Simulation summary

At the r2SCAN meta-GGA level, Mg3Se2Te [Immm, orthorhombic] (biaxially strained by -2% in the (010) plane) shows a cell volume per atom of 21.8 Å^3/atom.
At the DFT (PBEsol) level, Ba2Cl2PTl [P-6m2, hexagonal] (-1.5% strain applied along the [1-100] axis) shows a cell volume per atom of 33.3 Å^3/atom.
According to GFN1-xTB (tight binding), ordered AlP0.625As0.375 [Pm, monoclinic] has a cell volume per atom of 21.4 Å^3/atom.
At the PET-OMat-S (machine-learned potential) level, Mg3O6Rh [R-3, rhombohedral] shows a cell volume per atom of 11.1 Å^3/atom.
According to MS2, ordered Hf0.5Zr0.5O2 [I41/a, tetragonal] has a cell volume per atom of 11.1 Å^3/atom.
According to r2SCAN meta-GGA, Lu6Ga2N [Fm-3m] has a cell volume per atom of 21.6 Å^3/atom.
At the TM level, BeAs2 [C2/c] (at 8 GPa) shows a cell volume per atom of 17.1 Å^3/atom.
At the r2SCAN meta-GGA level, GeN8Si2Sn3 [Cm, monoclinic] (under 10 GPa) shows a cell volume per atom of 10.5 Å^3/atom.
According to DFT (PBEsol), Co2FePd3 [Pmm2, orthorhombic] (-0.5% strain applied along the [001] axis) has a cell volume per atom of 12.9 Å^3/atom.
At the HSE06 hybrid DFT level, AgB2CuSe4 [I-4, tetragonal] (biaxially strained by +1% in the (001) plane) shows a cell volume per atom of 18.2 Å^3/atom.
According to HSE06 hybrid DFT, Nb11Ta [Cmmm, orthorhombic] (under 3 GPa) has a cell volume per atom of 17.6 Å^3/atom.
At the r2SCAN meta-GGA level, ordered NbSn1.5Ge0.5 [Fdd2, orthorhombic] (+2.4% strain applied along the [001] axis) shows a cell volume per atom of 21.6 Å^3/atom.